We ran r²SCAN on orthorhombic Cr5Rh6Pt [Immm, orthorhombic] and found that its elastic constant C11 is 300 GPa, its elastic constant C12 is 155 GPa, its elastic constant C13 is 140 GPa, its elastic constant C22 is 301 GPa, its elastic constant C23 is 158 GPa and its elastic constant C33 is 304 GPa.
When hexagonal SmNiP [P6_3/mmc, hexagonal] is calculated with r²SCAN, the plasma energy is 3.21 eV, the r.m.s. Fermi speed is 3.48 ×10⁵ m/s, the ρλ is 17.8 ×10⁻¹⁶ Ω m², the lowest free-carrier plasma energy is 2.24 eV, the maximum plasma frequency is 3.60 eV and the best-axis ρλ is 14.5 ×10⁻¹⁶ Ω m².
We ran r²SCAN on hexagonal CaAgSn [P-6m2, hexagonal] and found that its rigidity modulus is 32.8 GPa, its E is 81.6 GPa, its Poisson ratio is 0.24, its calculated density is 6.01 g cm⁻³, its bulk modulus B is 48.6 GPa and its AU is 0.66.
We ran r²SCAN+rVV10 on tetragonal SrGa2Se4 [I422, tetragonal] and found that its V/N is 26.4 Å^3/atom.
We ran r²SCAN+rVV10 on orthorhombic Y6RhTe2 [Pnma, orthorhombic] and found that its magnetization is 0.009 T and its spin polarization ratio at the Fermi level is 9 %.
We ran r²SCAN on tetragonal La2Pd3CuSi4 [P-4m2, tetragonal] and found that its Pd–Si nearest-neighbor distance is 2.45 Å, its Cu–Si nearest-neighbor distance is 2.48 Å and its La–Si nearest-neighbor distance is 3.25 Å.
We ran r²SCAN on ScPd2Si3 [C2/m] and found that its calculated density is 5.80 g cm⁻³.
We ran r²SCAN on tetragonal NbIr4Zn3 [P4/mmm, tetragonal] and found that its Bader volume averaged over Nb sites is 11.2 Å3, its Bader volume averaged over Ir sites is 18.2 Å3 and its Bader volume averaged over Zn sites is 9.8 Å3.
We ran HSE06 on hexagonal PdPtGe [P6_3mc, hexagonal] and found that its calculated band gap Eg is 0.00 eV.
We ran r²SCAN on tetragonal SrAgSn3 [I4mm, tetragonal] and found that its calculated band gap Eg is 0.00 eV.
We ran r²SCAN on rhombohedral Pt2AgZn [R-3m, rhombohedral] and found that its ρλ along the worst axis is 11.7 ×10⁻¹⁶ Ω m².
We ran r²SCAN+rVV10 on monoclinic Rb3Ac2PuSe6 [C2/m, monoclinic] and found that its Bader volume averaged over Rb sites is 29.4 Å3, its Bader volume averaged over Ac sites is 26.1 Å3, its Bader volume averaged over Pu sites is 22.4 Å3 and its Bader volume averaged over Se sites is 41.9 Å3.